Simulation summary

When a Si atom (bonded to 1 H at 1.48 Å and 4 O at 1.70 to 1.78 Å; bonded to the added H; 4.1 Å into the amorphous SiO2 from the interface) at interstitial H (charge -1; 4.5 Å into the amorphous SiO2 from the interface) in a stack of amorphous SiO2 with an amorphous Al2O3 overlayer is calculated with PBEsol ΔSCF on HSE06 geometries (remark: atoms' shifts narrowly missed their lab check; one small model of the interface; the frozen core made Si's shifts 12% too large in test molecules), the XPS binding-energy shift of Si 2p from the same atom's defect-free value is -2.21 eV, the initial-state contribution to the Si 2p core-level shift relative to the same atom without the defect is -1.98 eV and the Si 2p ΔBE, final-state part (with defect minus without, same atom) is -0.23 eV. We ran HSE06 ΔSCF on r²SCAN geometries on a Be–B defect pair (Be_Si–B_C) in 4H-carborundum (4H polytype, charge -1, on the C site with 4 Si at 1.89 Å and the Si site with 4 C at 1.89 to 1.90 Å, atom: Si with 3 C at 1.87 to 1.91 Å and 1 B at 1.92 Å, 1.9 Å from the defect) (remark: such values missed their lab check; the frozen core may make Si's shifts 10 to 20% too large) and found that its Si 2p XPS chemical shift vs. the equivalent site in the defect-free crystal is -0.93 eV and its Si 2p core-level binding energy shift relative to the average over Si sites in the perfect crystal is -0.95 eV. When a Si atom (bonded to 2 N at 1.71 to 1.72 Å and 2 Si at 2.32 to 2.37 Å; bonded to the added N; 1.3 Å into the Si from the interface) at a regular Si-Si bond with added N (charge -1; 1.0 Å into the Si from the interface) in a stack of nitrided SiO2/Si(001) is calculated with PBEsol ΔSCF on HSE06 geometries (remark: atoms' shifts narrowly missed their lab check; one small model of the interface; the frozen core made Si's shifts 12% too large in test molecules), the Si 2p binding energy minus its mean over interior atoms of the silicon without the defect is 0.20 eV, the initial-state contribution to the Si 2p core-level shift relative to the mean line position inside the defect-free Si is -0.33 eV and the Si 2p final-state shift, referenced to the mean peak position in the interior of the pristine Si is 0.53 eV. We ran HSE06 ΔSCF on a Si atom (bonded to 3 Si at 2.35 to 2.48 Å; 2.1 Å from the defect's centre; 2.4 Å into the Si from the interface) at a Si vacancy (charge 0; 3.4 Å into the Si from the interface) in a stack of heteroepitaxial Si0.5Ge0.5 on Si(001) constrained to the substrate's in-plane lattice constant (remark: atoms' shifts narrowly missed their lab check; one small model of the interface; the frozen core made Si's shifts 12% too large in test molecules; includes this model's interface dipole) and found that its Si 2p core-level shift relative to the mean binding energy inside defect-free Si0.5Ge0.5 is 0.01 eV. When a Si atom (bonded to 3 O at 1.62 to 1.65 Å and 1 Si at 2.58 Å; 1.3 Å from the defect's centre; 1.2 Å into the amorphous SiO2 from the interface) at an O vacancy (charge 0; 0.7 Å into the amorphous SiO2 from the interface) in a stack of SiO2 on Si0.5Ge0.5(001) pseudomorphic to Si is calculated with r²SCAN ΔSCF on HSE06 geometries (remark: atoms' shifts narrowly missed their lab check; one small model of the interface; the alloy is an ordered stand-in; the frozen core made Si's shifts 12% too large in test molecules), the XPS binding-energy shift of Si 2p from the same atom's defect-free value is -1.02 eV. We ran HSE06 ΔSCF on a Si atom (bonded to 1 H at 1.51 Å, 1 O at 1.67 Å and 2 Si at 2.34 to 2.37 Å; bonded to the added H; 0.5 Å into the Si from the interface) at an O vacancy with added 2 H (charge 0; at the interface) in a stack of HfO2 film on the Si(001) substrate (remark: atoms' shifts narrowly missed their lab check; one small model of the interface; the frozen core made Si's shifts 12% too large in test molecules) and found that its Si 2p binding energy minus its mean over interior atoms of the silicon without the defect is 1.24 eV. When a Si atom (bonded to 3 O at 1.62 to 1.69 Å and 1 Si at 2.48 Å; 1.2 Å from the defect's centre; 3.7 Å into the amorphous SiO2 from the interface) at an O vacancy (charge 0; 2.6 Å into the amorphous SiO2 from the interface) in a stack of SiO2 on a 4H-SiC(1-100) substrate is calculated with HSE06 ΔSCF (remark: atoms' shifts narrowly missed their lab check; one small model of the interface; the frozen core made Si's shifts 12% too large in test molecules; includes this model's interface dipole), the Si 2p binding energy minus its average over interior sites of the 4H-SiC without the defect is 1.98 eV. We ran PBEsol ΔSCF on HSE06 geometries on a Si atom (bonded to 1 F at 1.62 Å, 1 O at 1.62 Å and 2 Si at 2.32 to 2.35 Å; bonded to the added F; 1.1 Å into the Si from the interface) at a regular Si-Si bond with added F (charge 0; spin moment 1 μB; 0.9 Å into the Si from the interface) in a stack of Si4O5N2 on Si(001) (remark: atoms' shifts narrowly missed their lab check; one small model of the interface; the mean of any spin-split line; a bond of the stack has broken; the frozen core made Si's shifts 12% too large in test molecules) and found that its XPS binding-energy shift of Si 2p from the same atom's defect-free value is 0.77 eV.